* bare (111)-oriented iridium surface, Nb atom (bonded to 5 Cl, and to 3 Ir of the surface) of intact adsorbed NbCl5, surface concentration Γ = 0.98 nm⁻²: r²SCAN ΔSCF on r²SCAN+rVV10 geometries (remark: not checked against measurements; less sure for a transition metal in a compound) core-level Nb 3d5/2 binding-energy shift (relative to Nb bonded to 5 Cl in gaseous NbCl5, after adding the adsorbate-free surface's work function) -4.32 eV, initial-state part of the Nb 3d5/2 shift (relative to Nb bonded to 5 Cl in gaseous NbCl5, after adding the adsorbate-free surface's work function) -1.11 eV, final-state (screening) part of the Nb 3d5/2 shift (relative to Nb bonded to 5 Cl in gaseous NbCl5, after adding the adsorbate-free surface's work function) -3.21 eV